{"formula": "amorphous SiO2 with 4.1 OH/nm²", "case": "tricarbonyl(trimethylenemethane)ruthenium adsorbed on a full inhibitor layer of 1,3-dimethylimidazol-2-ylidene (bound by IMe + H* → C5H9N2*; 0.7 per nm²), 10 Pa gas pressure, 1.45 nm² cell", "xc": "transition-state theory on HSE06-D3(BJ)//r2SCAN+rVV10", "remark": "not checked against measurements; one patch of a glass that a learned potential made; the slab has a lower form; with estimated vibrations", "log10 of the equilibrium fractional coverage by the intact molecule at 250 °C, ignoring reactions": -7.4}